First-principles data

The (110) surface of Ru3ZnSi2 (space group P4/mmm) (8.2 Å film) was studied in vdW-DF-C09, where its work function equals 4.8 eV.